a mean-field microkinetic model on r²SCAN+rVV10//rev-vdW-DF2 (worse than guessing on published processes) run on thermal ALD of Ir on Ir(111) using CpIr(1,3-butadiene) and CH3OH, doses: 10 Pa for 2 s then 100 Pa for 10 s, with 5 s purges (remark: this model missed its lab check; the model has no sink for the precursor's carbon, so any that stays limits growth; no growth of Ir, with solid C favoured; that may be false, as this functional puts deposition too far uphill) finished: net growth per cycle of iridium at a deposition temperature of 100 °C = 0.00 atoms/nm², net growth per cycle of iridium at a deposition temperature of 200 °C = 0.00 atoms/nm², net growth per cycle of iridium at a deposition temperature of 300 °C = 0.00 atoms/nm², net growth per cycle of iridium at a deposition temperature of 400 °C = 0.00 atoms/nm²